| Compound | Space group | System | Method | net spin moment [μB per atom] |
|---|---|---|---|---|
| cubic Ni4FeYSe8 | F-43m, No. 216 | external pressure of 4.5 GPa | DFT (PBE) | 0.01 |